When ZnCo3B2(001) (space group No. 12) is calculated with DFT (r2SCAN), the surface energy σ is 1.78 J m⁻².
When LiSbS(201) (space group No. 129) is calculated with DFT (r2SCAN), the surface energy σ is 0.24 J m⁻².
When Cr3TlS5(40-1) (space group No. 12) is calculated with DFT (r2SCAN) (remark: may be polar), the surface energy σ is 0.62 J m⁻².
When the (110) surface of CrGeSbO6 (space group P42nm) is calculated with r²SCAN+U, the surface energy σ is 1.37 J m⁻².
We ran DFT (r2SCAN) on the (20-1) surface of TiV5 (space group C2/m) and found that its surface energy σ is 2.39 J m⁻².
When Ir4Fe3(107) (space group No. 139) is calculated with DFT (r2SCAN), the surface energy σ is 2.22 J m⁻².
We ran r²SCAN+U on FeMg2NdO6(11-3) (space group No. 7) (remark: may be polar) and found that its surface energy σ is 1.23 J m⁻².
We ran DFT (r2SCAN) on TlY2LiO(211) (space group No. 123) and found that its surface energy σ is 1.22 J m⁻².
When CuSc2Si2(301) (space group No. 127) is calculated with DFT (r2SCAN), the surface energy σ is 1.53 J m⁻².
We ran DFT (r2SCAN) on a (31-1) slab of barium thiocyanate (Ba(SCN)2) (space group No. 15) and found that its surface energy σ is 0.22 J m⁻².
When the (10-1) surface of Li3CaGa2 (space group C2/m) is calculated with DFT (r2SCAN), the surface energy σ is 0.59 J m⁻².
When Ta3Bi7O18(02-1) (space group No. 1) is calculated with DFT (r2SCAN), the surface energy σ is 0.75 J m⁻².
When AlCo2Gd2(011) (space group No. 71) is calculated with DFT (r2SCAN), the surface energy σ is 1.23 J m⁻².
We ran DFT (r2SCAN) on a (301) slab of lithium magnesium nitride (LiMgN) (space group No. 62) (remark: may be polar) and found that its surface energy σ is 1.21 J m⁻².
When Zr2MgO5(001) (space group No. 15) is calculated with DFT (r2SCAN) (remark: may be polar), the surface energy σ is 1.94 J m⁻².
When GdLa3O(111) (space group No. 221) is calculated with DFT (r2SCAN), the surface energy σ is 0.82 J m⁻².
When a (100) slab of potassium trithioantimonate(III) (K3SbS3) (space group No. 198) is calculated with r²SCAN+rVV10, the surface energy σ is 0.33 J m⁻².
We ran DFT (r2SCAN) on Sn3Co2S3(31-42) (space group No. 148) (no spin) and found that its surface energy σ is 0.93 J m⁻².
When Ag6SbF12(0001) (space group No. 148) is calculated with DFT (r2SCAN), the surface energy σ is 0.18 J m⁻².
When PdY3(031) (space group No. 62) is calculated with DFT (r2SCAN), the surface energy σ is 1.07 J m⁻².
We ran DFT (r2SCAN) on β-NaFeO2-type magnesium tin nitride(120) and found that its surface energy σ is 1.75 J m⁻².
We ran DFT (r2SCAN) on Co3MnSi4(01-12) (space group No. 146) and found that its surface energy σ is 1.92 J m⁻².
When the (210) surface of half-Heusler ScNiBi (space group F-43m) (no spin) is calculated with DFT (r2SCAN), the surface energy σ is 1.39 J m⁻².
When Sn4AuCs3(120) (space group No. 59) is calculated with DFT (r2SCAN), the surface energy σ is 0.22 J m⁻².
We ran r²SCAN+rVV10 on Al5As3Se3(121) (space group No. 25) and found that its surface energy σ is 0.92 J m⁻².
When the (211) surface of NiSn2 (space group Fm-3m) (no spin) is calculated with DFT (r2SCAN), the surface energy σ is 0.79 J m⁻².
We ran DFT (r2SCAN) on Zn2SrN2(10-11) (space group No. 164) and found that its surface energy σ is 0.71 J m⁻².
When a (111) slab of strontium disulfide (SrS2) (space group No. 140) is calculated with r²SCAN+rVV10, the surface energy σ is 0.84 J m⁻².
When HfSc4N4(10-14) (space group No. 166) is calculated with DFT (r2SCAN), the surface energy σ is 1.87 J m⁻².
We ran DFT (r2SCAN) on a (112) slab of dinickel boride (Ni2B) (space group No. 140) (no spin) and found that its surface energy σ is 2.51 J m⁻².
We ran r²SCAN+rVV10 on Ba8P5H(121) (space group No. 82) (remark: perhaps lowered by a distortion) and found that its surface energy σ is 0.64 J m⁻².
When CNS2F5(01-2) (space group No. 2) is calculated with r²SCAN+rVV10, the surface energy σ is 0.11 J m⁻².